formula & space group & case & theory & remark & result \\
\hline
monoclinic hafnium tungsten oxide (HfWO$_4$) & P2$_1$, No. 4 & (001) surface plane, 10.3 Å thick film & PW91 & doubtful: it includes the strain energy of another functional's geometry & surface energy 2.4 J/m² \\
orthorhombic tin germanide (SnGe$_5$) & Imm2, No. 44 & (010) surface plane, hydrogen-terminated film, 6.2 Å thick & DFT-PBEsol & - & electron affinity 3.8 eV \\
orthorhombic GeO$_4$Ti & Cmmm, No. 65 & (010) surface plane, 12.9 Å thick film & DFT-r2SCAN & - & mean distance to the nearest neighbour 1.864 Å; distance between the film's outermost nuclei 12.33 Å; shortest distance between two atoms 1.797 Å \\
HfTaSi & Pnma & (010) surface, 5.4 Å film & optB88-vdW & - & work function 4.1 eV \\